A (110) slab of YNbIr2Sb2 in Pmn21 (8.0 Å film) was studied in LDA, where its CBM depth below vacuum equals 3.64 eV.

In experiments on undoped SiSe2 (phase not stated), the band gap is 2.4 eV. Substitutional tin on the silicon site in silicon diselenide in Ibam (25% Sn) was studied in TASK, where its calculated largest E_g near the Fermi energy equals 2.571 eV and its calculated E_LUMO − E_HOMO equals 2.571 eV.

Substitutional vanadium on the titanium site (site 2 of 2) in Ca3LaTi4O12 in Pm (1 in 8) was studied in PBEsol, where its substitutional energy equals 1.88 eV.

A (010) slab of Al5NP3As in Imm2 (5.7 Å film) was studied in PBEsol, where its average nearest-neighbor distance ⟨d_NN⟩ equals 2.208 angstrom, its z_max − z_min of the slab's atomic positions equals 4.465 angstrom and its shortest interatomic distance d_min equals 1.878 angstrom.

Within r2SCAN, a thin (11-20)-oriented layer of Pt2Ag (about 12 Å thick ({110} on the underlying cubic axes)) is found to have a workfunction of 4.87 eV.

Within HSE06, the neutral antimony vacancy (site 5 of 5) in InGa5AsSb5 in P3m1 (36-atom cell) is found to have a calculated E_LUMO − E_HOMO of 0.000 eV.

Within TASK, a (100) slab of dicobalt nitride in Pnnm (4.2 Å film) is found to have a spin polarisation near the Fermi level of -78.44 % and a maximum site-projected spin moment of 2.008 μ_B.

The neutral barium vacancy in BaMg2AgGa in I4mm (25-atom cell) was studied in HSEsol, where its density of states N(E) averaged over approximately E_F ± 0.4 eV equals 0.515 states/eV per atom.